Calculated properties

Task: estimate the r2SCAN on HSE06 geometries result for a Hᵢ center in θ-Al₂O₃ (charge 0, spin 1/2, about Cs symmetry, nucleus: O with 4 Al at 1.82 to 2.00 Å, 2.25 Å from the atom with the most spin, mean of 2 alike) (remark: this charge is never the stable one).
Answer: quadrupole coupling eQVzz/h of ¹⁷O -0.83 MHz and net spin on the atom (in its Voronoi cell) 0.028 electrons

Task: estimate the HSE06-D3(BJ)//r2SCAN+rVV10 result for the ligand transfer F* + GeCl4 → Cl* + GeFCl3, which hands Cl to a top Hf atom (originally bonded to 6 F) on HfF₄ (100) (1.52 nm² cell) (remark: r2SCAN+rVV10 missed its lab check on barriers).
Answer: activation barrier (from the adsorbed state) 0.70 eV, transition-state energy (relative to the separated reactants) 0.10 eV, reverse barrier (from the adsorbed products) 0.42 eV and overall barrier (largest rise from any state to a later one, desorption included) 0.92 eV

Q: What does DFT-HSE06 give for the Al_Si–V_N pair in beta-Si₃N₄ (charge +1, spin 1/2, on the N site with 3 Si at a mean 1.73 Å, about Cs symmetry, nucleus: N with 2 Si at 1.72 Å and 1 Al at 1.77 Å, 3.21 Å from the atom with the most spin) (remark: this charge is never the stable one)?
A: The principal ¹⁴N hyperfine value (smallest in size) is 3.96 MHz, the principal ¹⁴N hyperfine value (middle in size) is 4.01 MHz, the principal ¹⁴N hyperfine value (largest in size) is 6.91 MHz and the core-polarization part of the isotropic ¹⁴N hyperfine coupling is -0.79 MHz.

Task: estimate the rev-vdW-DF2 result for Ti(CH₃C(CH₂)CH₃)F₃ adsorbed on Al₃Ti(110) terminated by a layer of Al atoms (remark: this method missed its lab check).
Answer: formation energy (against Ti(s), CH4(g), HF(g) and H2(g)) -3.37 eV

Task: estimate the rev-vdW-DF2//r2SCAN+rVV10 result for the reaction I(g) → I(surface) on initially bare Cu(111), after adsorbing 6.1 I per nm² (0.66 nm² cell) (remark: r2SCAN+rVV10 missed its lab check).
Answer: mean reaction energy (from zero up to this coverage) -2.84 eV

Task: estimate the r2SCAN+rVV10 result for monoclinic (P21/c) HfO2 with Sc on 6.25% of the cation sites and compensating vacancies on 1.56% of the O sites (clamped to the polar phase's (111) plane at +3% biaxial strain, in its own lowest orientation, one quasi-random Hf30Sc2O63 cell).
Answer: volume per cation site 33.60 Å³ and mean in-plane stress (positive if tensile) 0.2 GPa

Task: estimate the DFT-r2SCAN result for the Σ11 (332)[1-10] symmetric tilt grain boundary in diamond-cubic C (remark: not checked against measurements).
Answer: grain boundary energy 2.370 J/m² and excess volume per area 0.15 Å

Task: estimate the r2SCAN-D4//ωB97X-D3(BJ) result for gaseous TaCl3(OtBu) (name: (tert-butoxo)trichlorotantalum) (remark: not checked against measurements).
Answer: vertical ionization energy 6.90 eV, adiabatic ionization energy 6.06 eV, vertical electron affinity 0.66 eV, adiabatic electron affinity 1.35 eV and anion vertical detachment energy 2.12 eV